cubic perovskite BaRuO3 by GGA-PBEsol (remark: doubtful) => density of states within about 0.2 eV of the Fermi energy 0.714 states/eV per atom, max. atomic spin moment ms 0.745 Bohr magnetons